Computed values

formula	space group	functional	DOS at E_F [per eV per atom]
SnPd5	Cmme, no. 67	r2SCAN meta-GGA	0.48